Simulation summary

KClO4 (#62) by B3LYP -> electronic permittivity 2.07
Bi3FeMo2O12 (C2/c) by BLYP -> electronic permittivity 5.87
RbTiO(AsO4) (Pna21) by HSEsol -> electronic permittivity 3.33
rutile MgF2 (P42/mnm), on the r2SCAN+D4 structure by DFT (r2SCAN) -> electronic permittivity 1.95; vs lab value: electronic permittivity 1.9 (rutile)
NaCl-type BaS, structure relaxed with r2SCAN+rVV10 by hybrid DFT (HSE06) (remark: on the structure from r²SCAN+rVV10) -> electronic permittivity 4.29; vs lab value: electronic permittivity 4.5 (rock-salt)
Al2Mo3O12 (#14) by hybrid DFT (HSE06) -> electronic permittivity 2.89
BaEu2ZnO5 (#62) by PBEsol+U (remark: on the crystal relaxed again in that, with a U of 8.8 eV on Eu) -> electronic permittivity 4.81
brucite Mg(OH)2 by hybrid DFT (HSE06) -> electronic permittivity 2.41; vs lab value: electronic permittivity 2.5 (brucite, single crystal, along c, square of measured refractive index)
chalcopyrite AgInTe2, structure relaxed with r2SCAN+rVV10 by r2SCAN with spin-orbit coupling (remark: by independent particles and with the shift to HSE06's gap) -> electronic permittivity 9.22; vs lab value: electronic permittivity 6.48 (300 K, E perpendicular to [111])
Sr(NO3)2 (#205), structure relaxed with r2SCAN+rVV10 by DFT (r2SCAN) -> electronic permittivity 2.51; vs lab value: electronic permittivity 2.46
BaTm2ZnO5 (#62) by DFT (r2SCAN) -> electronic permittivity 4.18
Ba3MgTa2O9 (#164) by PBE0 -> electronic permittivity 4.04